Computed values

compound & symmetry & system & theory & result & lab value \\
\hline
Al3PN2(110) surface & No. 36 & 5.0 Å film & LDA & ionization energy 6.1 eV & - \\
TaTiHfN3(11-20) surface & No. 156 & 4.6 Å film & r²SCAN & work function 3.6 eV & - \\
α-titanium(0001) surface & No. 194 & 9.3 Å film & MEAM (force field) & surface energy 2.0 J/m2 & Ti (P63/mmc): mean surface energy = 1.7 J/m² \\
ordered W0.8Mo0.2N & No. 38 & Zr replacing W (site 3 of 4), 25% Zr & WC & density of states within about 0.4 eV of the Fermi level 0.410 states/eV per atom & - \\